DFT results

Formula & Space group & System & Functional & Remark & Highest zone-center phonon [cm-1] \\
\hline
WYN₃ & R3c, rhombohedral & at a pressure of 2.5 GPa & r2SCAN & without LO-TO splitting & 997 \\
BaAuZn2Ga & Imm2 & at 2 GPa & PBEsol & without LO-TO splitting & 185 \\
GaInS₃ & Cmc2₁, orthorhombic & -0.75% isotropic strain within the (010) plane & HSE06+D3 & without LO-TO splitting & 401 \\
BaSe₃ & P4̄2₁m, tetragonal & ε_[100] = +2.4%, uniaxial & r2SCAN & without LO-TO splitting & 254 \\